First-principles data

an O vacancy with added 2 H near the interface of amorphous SiO2 on amorphous InGaZnO4 (model 2) (1.8 Å into the amorphous SiO2 from interface 2) was studied in HSE06 (remark: one site in one model; the passivant doesn't stay bonded at the defect; binding against interstitial H probably comes from the glass's unlike sites, not an attraction; its depth differs with its charge; not checked against measurements), where its binding energy (positive if bound) relative to 2 separate atoms of interstitial H 5.0 Å into the amorphous SiO2 (Fermi level at mid-gap of amorphous InGaZnO4) equals 0.59 eV.